DFT results

Formula  Symmetry  Case  Theory  Remark  Result
InAu2Sb  P4/mmm  +1% uniaxial strain along [100]  PET-MAD-S 1.6 (machine-learned potential)  -  volume 23.0 Å3/atom
LiCdPS4  I-4  -  DFT (LDA)  -  conduction-band effective mass 0.40 m_e
CoS (cobalt sulfide)  I4/m  -  DFT-HSE06  -  near-Fermi-level density of states (DOS, window half-width ≈ 0.2 eV) 0.702 states/eV per atom
Na$_{2}$HgMnCl$_{6}$ (sodium mercury manganese chloride)  R3  -  PBEsol+SOC  -  magnetization M 0.50 μB per atom
Sr2CuAuIn4  Amm2  -  MACE-MPA-0 (machine-learned potential)  -  formation enthalpy -0.42 eV/atom
TlCuSe  P63/mmc  -  DFT-PBEsol  -  lowest optical phonon frequency at Γ (imaginary shown as negative) 33.09 cm-1; power reflection coefficient at 589 nm 46.83 %; refractive index at a wavelength of 589 nm 4.826; imaginary part of the refractive index at 589 nm 1.538; refractive index at a wavelength of 193 nm 1.285; imaginary part of the refractive index at 193 nm 1.971
Ag1 Au2 Ba4 Cu1 O8  I4/mmm  at 7.5 GPa  DFT-PBEsol  doubtful: the average over energy may be far from the value at the Fermi level itself, and can even change the other way  near-Fermi-level density of states (DOS, window half-width ≈ 0.4 eV) 0.576 states/eV per atom
NpBr3  P63/m  -  DFT-HSE06  -  calculated E$_{gap}$ 3.28 eV